DFT results

| crystal | case | functional | Bader charge of the reacting Au atom at the transition state [e] | Bader charge of the reacting W atom at the transition state [e] | Bader charge of the reacting Cl atom at the transition state [e] |
|---|---|---|---|---|---|
| clean Au(111) | reaction WCl5 → WCl4* + Cl* (dissociative adsorption), 1.16 nm² simulation cell | r2SCAN+rVV10 | 0.09 | 1.88 | -0.45 |